Computed values

compound, case, functional, remark, reaction barrier measured from the adsorbed reactant [eV], reverse reaction barrier with respect to separately adsorbed products [eV], difference in gas-referenced transition-state energy between the covered and clean surfaces (covered − clean) [eV]
the reaction CH3* → CH2* + H* on Ru(0001) precovered with 6.9 CH3 per nm², 1.02 nm² cell, r²SCAN+rVV10//rev-vdW-DF2, the same calculation in rev-vdW-DF2 missed its lab check on clean surfaces' barriers, 0.70, 0.58, 0.84